Calculated properties

Within rev-vdW-DF2, an ordered monolayer of the carboxylic acid C7H6O2 (R-COOH → RCOO* + H*, R = phenyl, H* on a surface anion) on bare AlN(10-10) (remark: not checked against measurements; a small difference, which magnifies errors) is found to have a reaction energy ΔEr per molecule inserted into the monolayer (from 2.59 to 3.24 molecules/nm², negative if downhill) of -5.0 eV and a reaction energy ΔEr per molecule inserted into the monolayer (from 3.24 to 4.32 molecules/nm², negative if downhill) of -2.7 eV.